Simulation summary

- low-density amorphous InGaZnO4 (5.24 g/cm³), O atom (bonded to 2 Ga; to 2 Ga and 1 Zn without the defect; 2.39 Å from the defect) at interstitial H (charge +1; as a hydroxyl; nearest metals Zn at 2.5 Å, In at 2.7 Å, Ga at 3.2 Å, Ga at 3.4 Å and Zn at 3.5 Å): DFT (r2SCAN) (remark: such values missed their lab check; a learned potential made the glass) quadrupole coupling C_Q of ¹⁷O -4.94 MHz, field-gradient asymmetry η 0.50